| formula | system | method | remark | Al 2p3/2 relative binding energy (substrate line set to zero) [eV] |
|---|---|---|---|---|
| bare α-Al2O3(0001) | surface Al atom (bonded to 5 O; 1.6 Å below the adsorbate-free surface's top heavy atom; one of 2 alike) beside intact adsorbed MoOCl4, coverage 0.73 per nm² | HSE06 ΔSCF on r2SCAN+rVV10 geometries | its lab check passed, but had no case like this; partly dissociated, with a bond stretched by over 18%; a bond of the surface opens | 0.02 |